First-principles data

formula, case, functional, remark, "electron affinity (E_vac − bulk EC), higher-E_vac face [eV]", "electron affinity E_vac − EC (bulk EC, lower of the two faces' vacuum levels) [eV]"
free-standing (011) slab of nonpolar orthorhombic (Pbcn) Hf0.5Zr0.5O2 with 8 cation layers, "indexed with a = 4.9 Å, b = 5.7 Å, c = 5.2 Å, alternating Hf/Zr layers, coverage of 2 H2O per 38 Å² surface cell on each side", r2SCAN+rVV10, not checked against measurements; it may have no barrier to the lower form; sensitive to the arrangement of H; only metastable; the k-mesh can miss a band edge, 2.15, 2.03